Calculated properties

## orthorhombic NiTh4N3 [Cmcm]
r²SCAN results
ΔEf: -1.36 eV per atom

## MnVO4 [Cm]
r2SCAN+U results
E(lowest non-altermagnetic order) − E(lowest altermagnetic order): -48.5 meV per magnetic atom